Calculated properties

Mg2ZrIn4 (I4/mmm) | r²SCAN | perceptual lightness L*: 83 | CIELAB a*: 1 | color parameter b*: 0.00 | CIELAB chroma C*: 1
Sr2Cu4Ga3Sn (P-4m2) | r²SCAN | perceptual lightness L*: 86 | CIELAB a*: 1 | color parameter b*: 8 | CIELAB chroma C*: 8
CaMg7Zn5 (Imm2) | r²SCAN | perceptual lightness L*: 91 | CIELAB a*: -1 | color parameter b*: 0.00 | CIELAB chroma C*: 1
Sc4Ni2Ru (R-3m) | r²SCAN | perceptual lightness L*: 70 | CIELAB a*: -2 | color parameter b*: -3 | CIELAB chroma C*: 4
SrRu2Ge2 (Fddd) | r²SCAN | perceptual lightness L*: 72 | CIELAB a*: 0.00 | color parameter b*: -3 | CIELAB chroma C*: 3
CaIr4Ge2 (P42/mnm) | r²SCAN | perceptual lightness L*: 78 | CIELAB a*: 0.00 | color parameter b*: -2 | CIELAB chroma C*: 2
Mg3Ir2Ga (Fd-3m) | r²SCAN | perceptual lightness L*: 78 | CIELAB a*: 3 | color parameter b*: 2 | CIELAB chroma C*: 4
Pd8SiTe2 (C2/m) | r²SCAN | perceptual lightness L*: 78 | CIELAB a*: -1 | color parameter b*: 7 | CIELAB chroma C*: 7
FrGaGe (P-6m2) | r²SCAN | perceptual lightness L*: 62 | CIELAB a*: 1 | color parameter b*: -8 | CIELAB chroma C*: 8
Zr3NiRhAuAl3 (P-6) | r²SCAN | perceptual lightness L*: 80 | CIELAB a*: -4 | color parameter b*: 6 | CIELAB chroma C*: 7
Pu2Ti2O5Se2 (I4/mmm) | r²SCAN | perceptual lightness L*: 53 | CIELAB a*: 2 | color parameter b*: -4 | CIELAB chroma C*: 5
Ba3Ag4Ga4 (Immm) | r²SCAN | perceptual lightness L*: 86 | CIELAB a*: -3 | color parameter b*: 10 | CIELAB chroma C*: 10
MgNi4Sb (F-43m) | r²SCAN | perceptual lightness L*: 82 | CIELAB a*: -1 | color parameter b*: 8 | CIELAB chroma C*: 8
Ca2IrSb2 (C2/m) | r²SCAN+rVV10 | perceptual lightness L*: 69 | CIELAB a*: -2 | color parameter b*: -2 | CIELAB chroma C*: 3
Ba2Ag3GaAl4 (P-4m2) | r²SCAN | perceptual lightness L*: 82 | CIELAB a*: 4 | color parameter b*: 10 | CIELAB chroma C*: 11
Mg2Ni2In (C2/c) | r²SCAN | perceptual lightness L*: 81 | CIELAB a*: 2 | color parameter b*: 2 | CIELAB chroma C*: 3